Simulation summary

| formula | space group | system | theory | mean atomic volume [Å³/atom] |
|---|---|---|---|---|
| PN2Cl5 | No. 1 | - | r²SCAN+D4 | 26 |
| KHgN3O6 | No. 146 | - | GGA-PBEsol | 15 |
| PtPd7 | No. 65 | - | r²SCAN | 15 |
| AgCNSe | No. 58 | +2.4% (010) biaxial strain | GGA-PBEsol | 23 |